Nb₂WMo₂S₁₀, iron on the molybdenum site (site 2 of 2) in a sheet, 1-in-4 replacement by DFT-PBEsol => electron work function 5.84 eV
rhombohedral Ag₆TeO₆ (silver orthotellurate) (space group R3̄, #148), (112̄0)-oriented surface, d_slab = 5.1 Å by SG4 => electron work function 4.83 eV
monoclinic ordered Mg₀.₂₅Cd₀.₅Zn₀.₂₅O (space group Cm, #8), aluminum on the magnesium site (site 1 of 2), 1-in-4 replacement by DFT-PBEsol (remark: doubtful: it relaxed to a cell whose proportions differ from the given one's by over 8%) => substitution energy E_sub -1.18 eV
cubic NbNiSn (space group F4̄3m, #216), (110)-oriented surface, d_slab = 12.6 Å by DFT (LDA) => average DOS within approximately ±0.2 eV of the Fermi level 0.664 states/eV per atom
monoclinic Mg₆S₅Se (space group C2/m, #12), phosphorus on the sulfur site (site 2 of 3), 1-in-20 replacement by DSH => total spin moment per cell 1 Bohr magnetons, maximum local spin moment 0.465 Bohr magnetons
tetragonal RhPt₂CuAl₈ (space group P422, #89), gallium on the aluminum site, 1-in-16 replacement by DFT-PBEsol => lattice parameter a 6.004 Å, c-axis lattice parameter 5.182 Å, average bond length at the dopant site (15 nearest neighbors) 2.997 Å, relative change in mean atomic volume 0.083 %
ε-gallium selenide, lithium on the selenium site (site 1 of 2), 1-in-16 replacement by r²SCAN+D3(BJ) (remark: doubtful) => total spin moment per cell 1 Bohr magnetons
monoclinic CuAlSeTe (space group Cc, #9), phosphorus on the tellurium site, 1-in-10 replacement by r²SCAN-L (remark: doubtful: it includes the strain energy of another functional's geometry) => substitution energy E_sub 0.49 eV
tetragonal TiCo₂Al₃ (space group P4/mmm, #123), neutral titanium-on-aluminum antisite defect (8-fold site), 24-atom supercell, referenced to the pure elements by DFT-HSE06 (remark: doubtful: it includes the strain energy of another functional's geometry) => energy of formation 0.11 eV
rhombohedral Y₃ScO₆ (space group R3̄, #148), molybdenum on the yttrium site, 1-in-12 replacement by DFT-HSE06 => lattice parameter a 9.370 Å, c-axis lattice parameter 10.91 Å, average bond length at the dopant site (6 nearest neighbors) 2.185 Å, relative change in mean atomic volume -1.270 %
cubic Cs₂OsCl₆ (caesium hexachloroosmate) (space group Fm3̄m, #225), neutral cesium vacancy, calculated in a cell of 36 atoms by DFT-r2SCAN => mean outward NN displacement Δr around the defect 0.019 Å, largest host-atom relaxation distance 0.027 Å
cubic Sc₂PdAg (space group Fm3̄m, #225), (110)-oriented surface, d_slab = 7.0 Å by DFT-HSE06 (remark: doubtful: it includes the strain energy of another functional's geometry) => surface energy per unit area 1.21 J/m2
ZrRh₂, (100)-oriented film, thickness: approx. 11 Å by BEEF-vdW => average DOS within approximately ±0.2 eV of the Fermi level 0.834 states/eV per atom
Ta4SnC2As (space group P-6m2), (11-20) surface, 8.1 Å film by DFT-PBEsol => surface energy per unit area 2.48 J/m2
orthorhombic HfVGa (space group Imma, #74), titanium on the vanadium site, 1-in-12 replacement by r²SCAN-L (remark: doubtful: it includes the strain energy of another functional's geometry) => substitution energy E_sub 0.03 eV
orthorhombic ordered ZnSn₀.₅Si₀.₅N₂ (space group Pmn2₁, #31), (110)-oriented surface, d_slab = 8.4 Å by r²SCAN+D3(BJ)-ATM => valence band maximum below the vacuum level 4.83 eV